According to HSE, Br2 Nb1 S1 Se1 (Cm) (remark: doubtful: it includes the strain energy of another functional's geometry) has a NbSe2Br2–NbS2Br2 mixing energy (C2/m endmembers as reference) of 8.117 meV atom⁻¹.